DFT results

With HSE06 ΔSCF on r2SCAN+rVV10 geometries, we obtain for a C atom (in a molecule with no bond to the surface; bonded to 2 H, O and C) of intact adsorbed BuOH on α-cristobalite SiO2(101) with 4.9 single silanols per nm² (coverage 0.61 per nm²) (remark: its lab check passed, but had no case like this) a C 1s BE (vs. E_vac of the adsorbate-free surface, one-point calibration to experiment) of 292.32 eV.